DFT results

compound, space group, system, functional, result
MgPdPt6, Fm-3m, "Al_{Mg} defect, sublattice concentration 1/4", r²SCAN, "unit cell dimension a 7.848 Å; ⟨d_NN⟩ (dopant site, 12-fold coordination) 2.750 Å; atomic volume change ΔΩ/Ω_0 -0.277 %"
AuCu5Pt6, Immm, -, EAM (force field), lowest q = 0 optical phonon frequency ν_opt (minus sign if imaginary) 60.72 cm⁻¹
CuPt2S4, P2/m, "Cd_{Cu} defect, sublattice concentration 1/4", GFN1-xTB (tight binding), computed ε(lowest unoccupied) − ε(highest occupied) 0.000 eV
GeSeTe, Pmm2, "sheet, 5 layers", r2SCAN+D3(BJ), electronic DOS in a window of about ±0.2 eV centered on the Fermi energy 0.270 states/eV per atom